formula  space group  system  method  result
BiLu$_{2}$SbO$_{6}$  No. 146  +1% equibiaxial strain in (0001), other strain components zero  hybrid DFT (HSE06)  calculated minimum direct energy gap 4.275 eV
CaLiSb  No. 129  -  DFT-PBEsol  orientationally averaged effective hole mass (harmonic average) 0.268 m0; VRH shear modulus G 28.36 GPa; Young's modulus (Voigt–Reuss–Hill average) 68.45 GPa; elastic constant C$_{11}$ 87.68 GPa; elastic constant C$_{12}$ 14.01 GPa
AlCu$_{2}$Mo  No. 123  -  LAK  average volume per atom 13.8 Å3/atom
Sr$_{5}$Sb$_{2}$OTe  No. 123  -  DFT (r2SCAN)  average volume per atom 32.6 Å3/atom